CaTa4O11 (P6322), interstitial Fe by r2SCAN, against HSE06's band edges => depth of the donor charge transition level from the CBM 0.41 eV, depth ΔE of the deepest defect level from the closer of Ec and Ev 2.35 eV